orthorhombic V₆Mo₅Ir (Immm), Ir_Mo× (site 2 of 3), 24-atom cell by r2SCAN -> average outward movement of the atoms coordinating the defect site 0.013 Å, largest displacement magnitude among host-lattice atoms 0.027 Å